trigonal lithium lead molybdenum fluoride LiPbMoF6 in P-31c, No. 163; HSE06; maximum magnitude of the atomic-sphere moment μ(Mo) 1.75 Bohr magnetons
Rb2KMnO4 in Imm2; HSE06; maximum magnitude of the atomic-sphere moment μ(Mn) 1.57 Bohr magnetons
orthorhombic CoMoSeO6 in P2_12_12, No. 18; HSE06; maximum magnitude of the atomic-sphere moment μ(Co) 2.62 Bohr magnetons
monoclinic barium manganese oxide Ba2MnO3 in C2/c, No. 15; HSE06; maximum magnitude of the atomic-sphere moment μ(Mn) 3.87 Bohr magnetons
monoclinic Mn3OF5 in C2/m, No. 12; HSE06; maximum magnitude of the atomic-sphere moment μ(Mn) 4.26 Bohr magnetons
Ag2BrClF in C2/m; HSE06; maximum magnitude of the atomic-sphere moment μ(Ag) 0.29 Bohr magnetons; maximum magnitude of the atomic-sphere moment μ(Br) 0.21 Bohr magnetons; maximum magnitude of the atomic-sphere moment μ(Cl) 0.19 Bohr magnetons
monoclinic lanthanum cobalt manganese oxide La2CoMnO6 in C2/m, No. 12; HSE06; maximum magnitude of the atomic-sphere moment μ(Mn) 2.75 Bohr magnetons; maximum magnitude of the atomic-sphere moment μ(Co) 2.55 Bohr magnetons
ZrTi4S8 in R-3m; HSE06; maximum magnitude of the atomic-sphere moment μ(Ti) 0.60 Bohr magnetons
tetragonal yttrium platinum selenide Y4PtSe3 in I4/mmm, No. 139; HSE06; maximum magnitude of the atomic-sphere moment μ(Y) 0.15 Bohr magnetons
triclinic CaMnP2O7 in P-1, No. 2; HSE06; maximum magnitude of the atomic-sphere moment μ(Mn) 4.31 Bohr magnetons
monoclinic CrN6H18I7 in C2/m, No. 12; HSE06; maximum magnitude of the atomic-sphere moment μ(Cr) 2.57 Bohr magnetons
orthorhombic cesium vanadium molybdenum fluoride CsVMoF6 in Imma, No. 74; HSE06; maximum magnitude of the atomic-sphere moment μ(V) 2.25 Bohr magnetons; maximum magnitude of the atomic-sphere moment μ(Mo) 1.74 Bohr magnetons
orthorhombic calcium nickel palladium oxide CaNiPdO4 in Imma, No. 74; HSE06; maximum magnitude of the atomic-sphere moment μ(Ni) 1.71 Bohr magnetons
monoclinic strontium manganese neptunium oxide Sr2MnNpO6 in P2_1/c, No. 14; HSE06; maximum magnitude of the atomic-sphere moment μ(Mn) 4.13 Bohr magnetons; maximum magnitude of the atomic-sphere moment μ(Np) 1.28 Bohr magnetons
NiPt2F8 in C2/m; HSE06; maximum magnitude of the atomic-sphere moment μ(Ni) 1.75 Bohr magnetons; maximum magnitude of the atomic-sphere moment μ(Pt) 0.51 Bohr magnetons
orthorhombic Cs2CuCl3F in Immm, No. 71; HSE06; maximum magnitude of the atomic-sphere moment μ(Cu) 0.64 Bohr magnetons
monoclinic copper cobalt bromide Cu2CoBr5 in Cm, No. 8; HSE06; maximum magnitude of the atomic-sphere moment μ(Co) 2.60 Bohr magnetons; maximum magnitude of the atomic-sphere moment μ(Cu) 0.31 Bohr magnetons; maximum magnitude of the atomic-sphere moment μ(Br) 0.12 Bohr magnetons
Cd2MnSbO6 in C2/m; HSE06; maximum magnitude of the atomic-sphere moment μ(Mn) 3.36 Bohr magnetons
monoclinic cerium indium bromide Ce2InBr8 in C2/m, No. 12; HSE06; maximum magnitude of the atomic-sphere moment μ(Ce) 1.00 Bohr magnetons; maximum magnitude of the atomic-sphere moment μ(In) 0.29 Bohr magnetons
rhombohedral Co2Fe3Nb(PO4)6 in R3, No. 146; HSE06; maximum magnitude of the atomic-sphere moment μ(Fe) 4.06 Bohr magnetons; maximum magnitude of the atomic-sphere moment μ(Co) 2.69 Bohr magnetons
monoclinic manganese gallium fluoride MnGa2F6 in C2/c, No. 15; HSE06; maximum magnitude of the atomic-sphere moment μ(Mn) 4.27 Bohr magnetons
monoclinic sodium silver copper chloride Na3Ag3CuCl8 in C2/m, No. 12; HSE06; maximum magnitude of the atomic-sphere moment μ(Cu) 0.68 Bohr magnetons
monoclinic rubidium magnesium manganese bromide RbMgMnBr5 in C2/c, No. 15; HSE06; maximum magnitude of the atomic-sphere moment μ(Mn) 4.43 Bohr magnetons
CsPbVBr6 in C2; HSE06; maximum magnitude of the atomic-sphere moment μ(V) 1.85 Bohr magnetons